Simulation summary

CoNi₃As₈ (R3̄, rhombohedral) was studied in r²SCAN, where its formation enthalpy equals -0.23 eV atom⁻¹. corundum (Al₂O₃) was studied in PBE0, where its formation enthalpy equals -3.17 eV atom⁻¹. Measurements on Al2O3 (R-3c) find a formation enthalpy of -1675 kJ/mol (hexagonal, 298.15 K). MgRu₂Al₂ (I4/mmm, tetragonal) was studied in GGA-PBEsol, where its formation enthalpy equals -0.37 eV atom⁻¹. Mg₇HgCd₁₆Zn₈O₃₂ (C2/m, monoclinic) was studied in r2SCANh, where its formation enthalpy equals -1.62 eV atom⁻¹. Zr₅Ni₂Sb (I4/mcm, tetragonal) was studied in r²SCAN, where its formation enthalpy equals -0.46 eV atom⁻¹. Within r²SCAN, BaSr₂As₂ (P3̄m1, trigonal) is found to have a formation enthalpy of -1.35 eV atom⁻¹. Within r²SCAN, Ti₈Ru₁₆Si₈H (Imm2, orthorhombic) (NM calculation) is found to have a formation enthalpy of -0.88 eV atom⁻¹. Ba₂PbGe₂O₇ (P1̄, triclinic) was studied in r2SCAN+rVV10, where its formation enthalpy equals -2.26 eV atom⁻¹. Within r²SCAN, Fe₈Al₂Si (C2/m, monoclinic) is found to have a formation enthalpy of -0.17 eV atom⁻¹. Ta₄Nb₄Ge₃C₆ (P6̄m2, hexagonal) was studied in r²SCAN, where its formation enthalpy equals -0.57 eV atom⁻¹. Within GGA-PBEsol, Sr₂Sb₂O₇ (Fd3̄m, cubic) is found to have a formation enthalpy of -2.12 eV atom⁻¹. Within r²SCAN, Ni₂PdGe₂ (P4/nmm, tetragonal) is found to have a formation enthalpy of -0.19 eV atom⁻¹. Within r²SCAN, ZnB₄N₄ (P31m, trigonal) is found to have a formation enthalpy of -1.10 eV atom⁻¹. Within r2SCAN+rVV10, BeCdSi2As4 (I-4) is found to have a formation enthalpy of -0.20 eV atom⁻¹. Ni₃Ga₂Si (P3̄m1, trigonal) was studied in r²SCAN, where its formation enthalpy equals -0.35 eV atom⁻¹. C14 W₂Ni₃Si was studied in r²SCAN, where its formation enthalpy equals -0.30 eV atom⁻¹. La3Ni4 (R-3) was studied in r²SCAN, where its formation enthalpy equals -0.21 eV atom⁻¹. rock-salt AgF (Fm-3m) was studied in r²SCAN, where its formation enthalpy equals -1.15 eV atom⁻¹. Experiment gives it a formation enthalpy of -48.5 kcal/mol (NaCl type, 298 K). ordered Hf₀.₅Ti₀.₅N (P6₃/mmc, hexagonal) was studied in r²SCAN, where its formation enthalpy equals -1.90 eV atom⁻¹. Within GGA-PBEsol, 3R-CuAlO₂ is found to have a formation enthalpy of -2.11 eV atom⁻¹. Within r²SCAN, Ga₂IrO₆ (Pnnm, orthorhombic) is found to have a formation enthalpy of -1.36 eV atom⁻¹. V₁₂Al₃C₈ (P6₃/mcm, hexagonal) was studied in r²SCAN, where its formation enthalpy equals -0.64 eV atom⁻¹. Within HSE06, AlTe (P6₃/mmc, hexagonal) is found to have a formation enthalpy of -0.51 eV atom⁻¹. BaCa11Si4Se10 (P21/m) was studied in r2SCANh, where its formation enthalpy equals -1.89 eV atom⁻¹.